Formula & Case & Functional & Remark & E$_{seg}$,min (from a bulk Ir substitutional site, negative if bound) [eV] \\
\hline
W at the Σ3 (112)[1-10] symmetric tilt grain boundary in fcc Ir & one solute atom per 0.72 nm² & RPBE & the same calculation in r2SCAN missed its lab check & 0.09 \\